DFT results

| Formula | Symmetry | System | Method | Remark | Result |
|---|---|---|---|---|---|
| alpha-quartz SiO2 | P3221 | interstitial N, charge +1, C1 symmetry, atom: the defect's N, with 1 O and 2 Si as neighbours | r2SCAN meta-GGA | - | Einstein frequency along the stiffest axis (all other atoms fixed) 1183 cm^-1; single-atom vibrational frequency along the axis of intermediate stiffness with all other atoms frozen 779 cm^-1; single-atom vibrational frequency in the softest direction with all other atoms frozen 462 cm^-1 |
| m-HfO$_2$ | - | $\mathrm{N_{O}}$-$\mathrm{N_{O}}$, charge +2, at a 3-fold site of O, C1 symmetry, atom: one of the defect's two N, with 1 N and 3 Hf as neighbours | r2SCAN meta-GGA | the ground state's spin is unsure | Einstein frequency along the stiffest axis (all other atoms fixed) 1034 cm^-1; single-atom vibrational frequency along the axis of intermediate stiffness with all other atoms frozen 505 cm^-1; single-atom vibrational frequency in the softest direction with all other atoms frozen 418 cm^-1 |
| 4H-SiC | P6$_3$mc, no. 186 | $\mathrm{Si_{C}}$-$\mathrm{Mg_{Si}}$, 4H polytype, charge 0, C3v symmetry, atom: the defect's Mg, with 4 C and 4 Si as neighbours | r2SCAN meta-GGA | - | Einstein frequency along the stiffest axis (all other atoms fixed) 459 cm^-1; single-atom vibrational frequency along the axis of intermediate stiffness with all other atoms frozen 452 cm^-1; single-atom vibrational frequency in the softest direction with all other atoms frozen 419 cm^-1 |
| Si | - | $\mathrm{S_{Si}}$-$\mathrm{B_{Si}}$, charge 0, C3v symmetry, atom: the defect's S, with 3 Si as neighbours | r2SCAN meta-GGA | - | Einstein frequency along the stiffest axis (all other atoms fixed) 272 cm^-1; single-atom vibrational frequency along the axis of intermediate stiffness with all other atoms frozen 267 cm^-1; single-atom vibrational frequency in the softest direction with all other atoms frozen 194 cm^-1 |
| corundum (Al$_2$O$_3$) | - | $\mathrm{N_{O}}$, charge 0, C2 symmetry, atom: the defect's N, with 4 Al as neighbours | PBEsol at r²SCAN's lattice | - | Einstein frequency along the stiffest axis (all other atoms fixed) 690 cm^-1 |
| β-Si$_3$N$_4$ | - | $\mathrm{H_{i}}$-$\mathrm{C_{Si}}$, charge +1, C1 symmetry, atom: the defect's H, with 1 N as neighbours | r2SCAN meta-GGA | - | Einstein frequency along the stiffest axis (all other atoms fixed) 3502 cm^-1; single-atom vibrational frequency along the axis of intermediate stiffness with all other atoms frozen 1123 cm^-1; single-atom vibrational frequency in the softest direction with all other atoms frozen 484 cm^-1 |